Calculated properties

Zn$_{2}$Hg$_{2}$S$_{3}$Se (Pmm2), uniaxially strained by +0.8% along [100] by HSE06@PBE -> calculated bandgap energy 1.17 eV
strontium tin titanium oxide Sr$_{2}$SnTiO$_{6}$ (Pmm2) by revPBE -> formation energy from the elements -2.54 eV/atom
MoSiC$_{2}$ (P-4m2), biaxially strained by +3% in the (001) plane by PET-OMat-S (machine-learned potential) -> mean atomic volume 12.0 Å³/atom
intermetallic RhCuAl$_{2}$ (P4mm), biaxially strained by -1% in the (001) plane by PBE -> mean atomic volume 13.9 Å³/atom